Calculated properties

crystal  functional  specific surface energy [J m-2]
antiperovskite Y₃SnC(100)  r2SCAN+rVV10  1.22